| Compound | Method | Remark | Result |
|---|---|---|---|
| Cd(0001) on Mo-ended SrMoO3(001) (cubic perovskite structure) | r2SCAN+rVV10 | - | interfacial cleavage energy 1.10 J/m2; W_ad (capped at 2γ_metal) 0.92 J/m2; wetting angle θ 0 deg; interfacial distance 2.71 Å |
| a-PScO4/GaN heterojunction | r2SCAN | a learned potential made the glass | density of the insulating layer 2.584 g/cm3; insulator ε_∞ 2.662 |
| TiSi on ZnS(001) | r2SCAN | - | interface energy per unit area 0.21 J/m2 |
| GeSb2Te4(0001) (R-3m)/AgInSe2(101) (I-42d) heterojunction | r2SCAN+rVV10 with HSE06 band edges | - | E_v(film) - E_v(substrate) 0.95 eV |
| LaRu2(111) (Fd-3m)/LiO(0001) (P63/mmc) | r2SCAN+rVV10 | this method failed a lab check: work of separation | work of separation (WoS) 5.31 J/m2 |
| Sc(0001) on top of fluorite-type CoSi2(111) | r2SCAN+rVV10 | this method failed its lab check | interfacial cleavage energy 4.01 J/m2; W_ad (capped at 2γ_metal) 3.00 J/m2; wetting angle θ 0 deg |
| amorphous-SiO2/mostly crystalline HfO2 interface with an oxide layer of Zr and Sr in a 75:25 ratio | r2SCAN with HSE06's opening | a learned potential made the glass | calculated energy gap of the slab 4.990 eV |
| HfSi2(010) (Cmcm)/BaSrTi2O6(110) (I4mm) [perovskite (100)] | r2SCAN+rVV10 | this method failed a lab check: work of separation | work of separation (WoS) 2.37 J/m2 |